When Nb6PdRh in Pm-3 is calculated with PBEsol, the electronic density of states near the Fermi level (within about 0.4 eV) is 0.984 states/eV per atom, the Hill-averaged shear modulus GH is 82.58 GPa, the VRH Young's modulus is 219.2 GPa, the highest Γ-point phonon frequency of the simulation cell is 265.8 cm-1, the excess enthalpy over a mechanical mixture of Pm-3n Nb3Rh and Pm-3n Nb3Pd is -0.586 meV/atom and the Poisson's ratio from the Hill-averaged bulk and shear moduli is 0.328.